We ran GFN1-xTB (tight binding) on Ge$_3$Si (P3m1) and found that its volume is 23.7 Å³/atom.